Q: What does PBEsol give for cubic yttrium monophosphide [#225]?
A: The electron-phonon coupling parameter is 0.107 and the electron mean free path at 300 K is 30.43 nm.

In experiments on unstrained ZnO (P63mc), the band gap is 3.44 eV.
Task: estimate the GW (G0W0 from PBE) result for wurtzite ZnO [P63mc] (+3.6% biaxial strain in the (0001) plane, other dimensions held).
Answer: theoretical energy gap 1.76 eV

Q: What does r2SCAN give for rhombohedral LiNCO [#160]?
A: The cell volume per atom is 10.6 Å³ per atom.

Q: What does PET-OMAD-S (machine-learned potential) give for tetragonal scandium copper silicide (ScCu2Si2) [#139]?
A: The K_0 is 123 GPa.